First-principles data

Calculations on the band of the rock of CH3 bonded to C (mixed with the C-C stretch of CH3 bonded to C; the higher in wavenumber of 2 such; 2 modes per cell) at the reacting site after the step N-H* + Hf(NEtMe)4 → N-Hf(NEtMe)3* + HNEtMe on silicon (100)-(2×1) surface with one NH2 group and one hydrogen atom per dimer and the groups lined up on one side of the row (cell covering 1.2 square nanometres) with r2SCAN+rVV10 (remark: not checked against measurements; the product may have lower forms) yield an infrared intensity I_⊥ (per cell, field perpendicular to the surface plane) of 1.9 km/mol.

Calculations on the band of the bend of OH bonded to Si (mixed with the Si-O stretch of OH bonded to Si; motion of the slab's own bonds; the 3rd highest in wavenumber of 3 such; 2 modes per cell) at the reacting site before the step Hf-O-H* + ZrCl4 → Hf-O-ZrCl3* + HCl (earlier: HfCl4 binds at O-H and loses Cl as HCl, then H2O replaces the grafted group's Cl with OH, releasing HCl (three times)) on (101) surface of α-cristobalite SiO2 with 4.9 Q³ silanols/nm² (cell covering 1.6 square nanometres) with rev-vdW-DF2 (remark: not checked against measurements) yield an infrared intensity I_⊥ (per cell, field perpendicular to the surface plane) of 0.4 km/mol.

Calculations on the band of the bend of OH bonded to Al and Hf (the higher in wavenumber of 2 such; one mode per cell) at the reacting site after the step O-H* + HfCl4 → O-HfCl3* + HCl on AlN(10-10), with one OH on each top Al and one H on each top N (0.9 nm² cell) with HSE06-D3(BJ) (remark: not checked against measurements; this method's intensities are noisy here, and weak ones by twofold or more; the product may have lower forms) yield an infrared intensity I_⊥ (per cell, field perpendicular to the surface plane) of 60 km/mol.

With PBEsol, we obtain for the band of the O-H stretch of OH bonded to Ga (one mode per cell) at the reacting site before the step O-ZrCl3* + H2O → O-ZrCl2(OH)* + HCl (earlier: ZrCl4 binds at O-H and loses Cl as HCl) on amorphous InGaZnO4 with 6.9 OH per nm² (1.2 nm² cell) (remark: not checked against measurements; one small patch, and a learned potential made the glass; other bonds also changed, which the equation doesn't show; rough, from few k-points) an in-plane IR intensity per cell (x + y) of 15 km/mol.

With PBEsol, we obtain for the band of the C-C stretch of CH3 bonded to C (mixed with the C-C stretch of C bonded to three C and Ru; the lower in wavenumber of 2 such; one mode per cell) at the reacting site after the step Ru(dmbd)(CO)3 → Ru(dmbd)(CO)2* + CO* (dmbd = 2,3-dimethylbutadiene) on bare Mo(110) (1.1 nm² cell) (remark: not checked against measurements; the product may have lower forms) an infrared intensity I_⊥ (per cell, field perpendicular to the surface plane) of 1.9 km/mol.

With PBEsol, we obtain for the band of the N-H stretch of hydrogen-bonded NH2 bonded to Hf and Si (one mode per cell) at the reacting site before the step N-HfCl(NH2)2* + NH3 → N-Hf(NH2)3* + HCl (earlier: HfCl4 binds at N-H and loses Cl as HCl, then NH3 replaces the grafted group's Cl with NH2, releasing HCl (twice)) on NH2/NH-terminated β-Si3N4(0001) (6.0 NH2 nm⁻², 6.0 NH nm⁻²) (cell covering 1.5 square nanometres) (remark: not checked against measurements; rough, from few k-points) an in-plane IR intensity per cell (x + y) of 540 km/mol.

With PBEsol, we obtain for the band of the antisymmetric C-H stretch of CH2 bonded to C and Ga (mixed with the antisymmetric C-H stretch of CH3 bonded to C; one mode per cell) at the reacting site after the step O-H* + GaEt3 → O-GaEt2* + C2H6 on hydroxylated (-111)-oriented monoclinic HfO2 surface with 2.3 × 10¹⁴ terminal and 2.3 × 10¹⁴ bridging OH per cm² (cell covering 1.3 square nanometres) (remark: not checked against measurements; the product may have lower forms; rough, from few k-points) an in-plane IR intensity per cell (x + y) of 0.6 km/mol.